[r²SCAN] LaRu2SiP (I4mm): optical dielectric constant (real part, 633 nm) = 8.1, optical dielectric constant (imaginary part, 633 nm) = 13
[r²SCAN] Zn6As5 (R-3c): optical dielectric constant (real part, 633 nm) = 18, optical dielectric constant (imaginary part, 633 nm) = 3.6
[r²SCAN] Ag6SiO4(SeO4) (I4_1/amd): optical dielectric constant (real part, 633 nm) = 6.0, optical dielectric constant (imaginary part, 633 nm) = 0.74
[r²SCAN] La4Ni3Ag (Pmm2): optical dielectric constant (real part, 633 nm) = -0.87, optical dielectric constant (imaginary part, 633 nm) = 20
[r²SCAN] Ca2AgIn (P4/mmm): optical dielectric constant (real part, 633 nm) = -4.4, optical dielectric constant (imaginary part, 633 nm) = 7.8
[r²SCAN] LaYPt10 (Pmmm): optical dielectric constant (real part, 633 nm) = -7.3, optical dielectric constant (imaginary part, 633 nm) = 24
[r²SCAN+rVV10] Ca2La4Bi3N2 (I4/mmm): optical dielectric constant (real part, 633 nm) = 12, optical dielectric constant (imaginary part, 633 nm) = 6.3
[r²SCAN+rVV10] Fr2Rb2CuO2 (C2/m): optical dielectric constant (real part, 633 nm) = 1.8, optical dielectric constant (imaginary part, 633 nm) = 1.0
[r²SCAN] LaY2Pt2AgIn3 (Amm2): optical dielectric constant (real part, 633 nm) = -2.7, optical dielectric constant (imaginary part, 633 nm) = 20
[r²SCAN] La4Pd5Cu2 (P2/m): optical dielectric constant (real part, 633 nm) = 2.3, optical dielectric constant (imaginary part, 633 nm) = 14
[r²SCAN] Ca3PdPt8 (R-3m): optical dielectric constant (real part, 633 nm) = -10, optical dielectric constant (imaginary part, 633 nm) = 22
[r²SCAN] Y6P5Se (C2/m): optical dielectric constant (real part, 633 nm) = 10, optical dielectric constant (imaginary part, 633 nm) = 7.0
[r²SCAN] Sr2CuZn4Ga3 (P-4m2): optical dielectric constant (real part, 633 nm) = -5.0, optical dielectric constant (imaginary part, 633 nm) = 18
[r²SCAN] Ca2Ru2Zn (Immm): optical dielectric constant (real part, 633 nm) = 2.8, optical dielectric constant (imaginary part, 633 nm) = 19
[r²SCAN] MgNiCuZn (F-43m): optical dielectric constant (real part, 633 nm) = -5.0, optical dielectric constant (imaginary part, 633 nm) = 8.7
[r²SCAN] Ti3Mn2Pt (P4/mmm): optical dielectric constant (real part, 633 nm) = 10, optical dielectric constant (imaginary part, 633 nm) = 32
[r²SCAN] NbIrAuZn (P4mm): optical dielectric constant (real part, 633 nm) = 2.7, optical dielectric constant (imaginary part, 633 nm) = 25
[r²SCAN] PtCu3Au2 (Cmmm): optical dielectric constant (real part, 633 nm) = -12, optical dielectric constant (imaginary part, 633 nm) = 16
[r²SCAN] VW2B4 (Immm): optical dielectric constant (real part, 633 nm) = -9.1, optical dielectric constant (imaginary part, 633 nm) = 19
[r²SCAN] Mg2AuGa2 (C2/m): optical dielectric constant (real part, 633 nm) = -5.5, optical dielectric constant (imaginary part, 633 nm) = 23
[r²SCAN] NdIrGe2 (Immm): optical dielectric constant (real part, 633 nm) = 6.7, optical dielectric constant (imaginary part, 633 nm) = 15
[r²SCAN+rVV10] LaNiBi2 (P4/nmm): optical dielectric constant (real part, 633 nm) = 2.0, optical dielectric constant (imaginary part, 633 nm) = 14
[r²SCAN] Ti4CuAg (P4/mmm): optical dielectric constant (real part, 633 nm) = -1.6, optical dielectric constant (imaginary part, 633 nm) = 30
[r²SCAN] Ti3TaFe2 (P4/mmm): optical dielectric constant (real part, 633 nm) = 2.9, optical dielectric constant (imaginary part, 633 nm) = 26
[r²SCAN] CaCu4Zn4 (I4/m): optical dielectric constant (real part, 633 nm) = -15, optical dielectric constant (imaginary part, 633 nm) = 9.6
[r²SCAN] HfMnRh2 (Fm-3m): optical dielectric constant (real part, 633 nm) = 3.8, optical dielectric constant (imaginary part, 633 nm) = 16
[r²SCAN] Sc3IrPd2Sn3 (P-62m): optical dielectric constant (real part, 633 nm) = 15, optical dielectric constant (imaginary part, 633 nm) = 27
[r²SCAN] PdAu3 (I4/mmm): optical dielectric constant (real part, 633 nm) = -6.0, optical dielectric constant (imaginary part, 633 nm) = 14
[r²SCAN] Ba2Ag6ZnSn (R-3m): optical dielectric constant (real part, 633 nm) = -6.0, optical dielectric constant (imaginary part, 633 nm) = 13
[r²SCAN] Ca5Cu2Ga (I4/mcm): optical dielectric constant (real part, 633 nm) = -9.0, optical dielectric constant (imaginary part, 633 nm) = 11
[r²SCAN] Ir2Cu3 (R-3m): optical dielectric constant (real part, 633 nm) = -19, optical dielectric constant (imaginary part, 633 nm) = 26
[r²SCAN] HfCo2Si2 (I4/mmm): optical dielectric constant (real part, 633 nm) = 0.84, optical dielectric constant (imaginary part, 633 nm) = 18